- CdPbS2 [I4/mcm, no. 140]: PBE0 calculated smallest direct gap 0.923 eV
- GaP [R-3m, no. 166]: HSE06@PBE calculated smallest direct gap 1.869 eV; vs lab value: GaP (zincblende, F-43m): smallest direct gap = 2.78 eV (300 K)
- zinc-blende CdTe [F-43m], -0.75% biaxial strain in the (001) plane: DFT (r2SCAN) calculated smallest direct gap 1.152 eV; vs lab value: unstrained CdTe (F-43m): band gap = 1.56 eV (bulk)
- Ge2Hg3MgSe8 [C2, no. 5], (001)-plane biaxial strain: +1.6%: hybrid DFT (HSE06) calculated smallest direct gap 1.254 eV